Simulation summary

When C on N's site next to Mg on Al's site in wurtzite AlN [P63mc] (charge -1, spin 1/2, about C3v symmetry, nucleus: N with 4 Al at 1.88 to 1.92 Å, 2.94 Å from the atom with the most spin, mean of 3 alike) is calculated with DD-PBE0 on HSE06 geometries, the isotropic ¹⁴N hyperfine coupling a is 6.76 MHz, the axial ¹⁴N hyperfine coupling b (A∥ = a + 2b) is 2.15 MHz, the quadrupole coupling eQVzz/h of ¹⁴N is 0.12 MHz and the net spin on the atom (in its Voronoi cell) is 0.039 electrons.